Computed values

MACE-MPA-0 (machine-learned potential) predicts that NpN (space group Fm-3m) has a bulk modulus of 177 GPa.
SCAN0 predicts that Al1 Br1 I2 (space group P-1) has a computed E<sub>gap</sub> of 5.2 eV.
r²SCAN predicts that B2 Ga1 In2 N5 (space group Cm) has a computed E<sub>gap</sub> of 1.4 eV.
r²SCAN predicts that As1 Hg1 Sb1 Si1 (space group I2<sub>1</sub>2<sub>1</sub>2<sub>1</sub>) has an atomic volume of 27 Å3/atom.
PBEsol predicts that Ge3 O8 Sr5 (space group I4mm) has a computed direct band gap of 1.632 eV.
TM gives Ba1 O3 Si1 (space group R-3m) (+1.5% (0001) biaxial strain) a harmonic mean of the directional hole effective masses of 1.817 m₀.
EAM (force field) gives Al3 Ni5 (space group P3m1) (remark: doubtful: it relaxed to a cell whose proportions differ from the given one's by over 8%) an atomic volume of 13 Å3/atom.
HSE06 predicts that Y2Ru2O7 (space group Fd-3m) (-1% uniaxial strain along [001]) (remark: doubtful: the cells may be in different spin or electronic states, so their differences needn't come from the stated change) has a total magnetic moment per atom of 0.0 μB per atom.
HSE06 predicts that C1 Se2 (space group P4<sub>2</sub>/mnm) (at 2 GPa) has a computed direct band gap of 2.400 eV.
HSE06 predicts that RbKLiP (space group P21/m) has a heat of formation of -0.4 eV atom⁻¹.
PBEsol gives La1 O6 Pt1 Sb1 (space group P312) a computed E<sub>gap</sub> of 2.4 eV.
mBEEF gives F6 Mn1 Pb1 Zn1 (space group P312) a largest on-site spin moment of 4.636 Bohr magnetons.
PET-MAD-S 1.6 (machine-learned potential) gives B2 Ga1 In2 N1 P4 (space group Imm2) a lowest zone-center optical phonon frequency (negative if imaginary) of 56.95 cm⁻¹.
LDA gives Mn1 Se2 (space group P-3m1) (magnetic ordering: UUD) a largest on-site spin moment of 2.603 Bohr magnetons and an E − E(FM start) of 14.38 meV per Mn atom. In the lab, Mn1 Se2 (cubic, Pa-3) shows an ordered moment of 5 μB (for Mn, 4.2 K).
BEEF-vdW gives Al1 N2 Zr7 (space group Fm-3m) a computed E<sub>gap</sub> of 0.0 eV.
r²SCAN gives Mo4Ru6CoNi (space group Cm) an atomic volume of 14 Å3/atom.
LDA gives Ti5TaSiC3 (space group P3m1) an atomic volume of 13 Å3/atom.
r²SCAN gives Ce1 Ge2 Mn1 Ni1 (space group I-4m2) a total magnetic moment per atom of 1.0 μB per atom.
evGW0@r2SCAN predicts that C<sub>2</sub>H<sub>6</sub>N<sub>10</sub>O<sub>2</sub> (space group P-1) (at 3 GPa) has a computed direct band gap of 5.888 eV.
PBEsol predicts that Pd4In3Sn3 (space group P-1) has a heat of formation of -0.4 eV atom⁻¹.
r²SCAN predicts that ordered Al<sub>2</sub>Te<sub>1.5</sub>S<sub>1.5</sub> (space group Cm) has a heat of formation of -0.9 eV atom⁻¹.
HSE06 predicts that Mn2 Ni1 O8 (space group P-3) (spiral magnetic structure, 120° turn angle) has a largest on-site spin moment of 1.557 Bohr magnetons.
PET-MAD-S 1.6 (machine-learned potential) gives Ag5 Li3 (space group P4/mmm) (-0.5% (110) biaxial strain) an atomic volume of 18 Å3/atom.
PBEsol predicts that ordered Mg<sub>0.5</sub>Cd<sub>0.25</sub>Zn<sub>0.25</sub>O (space group P3m1) (-1.2% (0001) biaxial strain) (remark: without LO-TO splitting) has a highest-frequency Γ mode without LO–TO splitting of 624 cm⁻¹.
MACE-MPA-0 (machine-learned potential) gives Cs2 Mg1 Pb1 (space group Cmcm) a lowest zone-center optical phonon frequency (negative if imaginary) of 32.91 cm⁻¹.
PBEsol+DMFT predicts that L12-ordered Fe<sub>3</sub>Pt has a largest paramagnetic-state d-shell local moment at long times of 2.010 Bohr magnetons and a max. instantaneous d moment of 2.509 Bohr magnetons.
r²SCAN predicts that PtPd6Au (space group P4/mmm) has a computed E<sub>gap</sub> of 0.0 eV.
r²SCAN predicts that Pt1 Ru1 V2 (space group Cmmm) has a density of states within about 0.4 eV of the Fermi energy of 0.753 states/eV per atom.
r2SCAN+rVV10 gives Pb2Sn6Se7S (space group Cm) (+1% biaxial strain in the (010) plane) a lattice parameter a of 12.81 Å, a unit-cell parameter b of 8.419 Å, a unit-cell parameter c of 8.710 Å, a ρ of 6.496 g/cm³, a mean nearest-neighbor separation of 2.725 Å and a shortest Se–neighbor distance in the first coordination shell of 2.686 Å.
r²SCAN gives Cu6 Ge1 (space group R-3m) (at 6 GPa) an atomic volume of 12 Å3/atom.
rSCAN gives ordered VSe<sub>0.25</sub>Te<sub>1.75</sub> (space group P3m1) (remark: doubtful: it includes the strain energy of another functional's geometry) a heat of formation of -0.5 eV atom⁻¹.
rVV10 predicts that triclinic C6H12AgN2O8 (space group P-1) (+1.2% biaxial strain parallel to (001)) has an atomic volume of 9 Å3/atom.